At the harmonic transition-state theory on optB88-vdW//rev-vdW-DF2 level, the reaction CH2OH* → CHOH* + H* on Ru(0001) (remark: the same calculation in rev-vdW-DF2 missed its lab check on barriers) shows a log10(kf/s⁻¹) at 200 °C of 10.7, a log10(kf/s⁻¹) at 300 °C of 11.1, a log10(kf/s⁻¹) at 400 °C of 11.4 and a log10 of the reverse reaction rate per site in s⁻¹ at unit coverages and 300 °C of 8.3.